r2SCAN+rVV10 predicts that phosphorus substituting for sulfur (P_S) (site 3 of 4) in ordered Ta0.75Nb0.25S2 [C2/m] (with 12.5% phosphorus) has a density of states within about 0.4 eV of the Fermi level of 0.408 states/eV per atom.

DFT-PBEsol predicts that hafnium vanadium titanium oxide (HfV2TiO8) [Pmmm] (remark: doubtful) has a density of states within about 0.4 eV of the Fermi level of 0.412 states/eV per atom and a spin polarisation near the Fermi level of 93.83 %.

optB86b-vdW gives tantalum tungsten molybdenum carbide (TaW2Mo2C5) [P3m1] a density of states within about 0.4 eV of the Fermi level of 0.294 states/eV per atom.

DFT (LDA) predicts that Al has a density of states within about 0.4 eV of the Fermi level of 0.407 states/eV per atom.

DFT-PBE gives Al3Si [P63/mmc] a density of states within about 0.4 eV of the Fermi level of 0.443 states/eV per atom and a highest zone-centre vibration of the computed cell of 333.4 cm⁻¹.

optB88-vdW predicts that P substituting for S (next to 1 Hf and 2 Pt) in HfPtS2Te2 [Pm] (1 in 8) has a density of states within about 0.4 eV of the Fermi level of 0.247 states/eV per atom.

DFT (LDA) predicts that cadmium substituting for aluminum (Cd_Al) in AgCuAl intermetallic [Imm2] (with 20% cadmium) has a density of states within about 0.4 eV of the Fermi level of 0.226 states/eV per atom.

DFT-PBE gives oxygen substituting for carbon (O_C) in CSi3 [P-4m2] (substituted fraction x = 1/8) a density of states within about 0.4 eV of the Fermi level of 0.097 states/eV per atom.

optB88-vdW predicts that ReMoP2I2 [Pmc21] has a density of states within about 0.4 eV of the Fermi level of 0.606 states/eV per atom.

PBE+D3(BJ) predicts that a neutral Se vacancy (site 2 of 3) in TaMoSSe3 [P3m1] (24-atom cell) (remark: doubtful) has a density of states within about 0.4 eV of the Fermi level of 0.221 states/eV per atom.

rSCAN gives Ag substituting for Ir in IrRh2 [P-3m1] (under -1.6% of biaxial strain in the (0001) plane ({111} on the underlying cubic axes), 25% Ag) a density of states within about 0.4 eV of the Fermi level of 1.286 states/eV per atom.

DFT-PBE gives CoGe2Pt3Si2 [Pm] a density of states within about 0.4 eV of the Fermi level of 0.279 states/eV per atom.